According to HSE06 + spin-orbit coupling, holes in TiTeSe$_{4}$ [Imma] has a S (300 K, doping 1e+18 cm⁻³) of 246 μV/K, a S (300 K, doping 1e+19 cm⁻³) of 94 μV/K and a S (300 K, doping 1e+20 cm⁻³) of 58 μV/K.